DFT results

orthorhombic MoO12TeW2 (Pmmm, no. 47) was studied in PBE (remark: doubtful: it includes the strain energy of another functional's geometry), where its alloy formation enthalpy from the P4/mmm parent compounds W3MoO12 and Te3MoO12 equals -19.53 meV/atom.